Within PET-OMat-S (machine-learned potential), CaF2 (Fm-3m, #225) (-1% (111) biaxial strain) is found to have an E_strain of 1.071 meV/atom and a mean in-plane normal stress in the tension-positive convention of -1.236 GPa.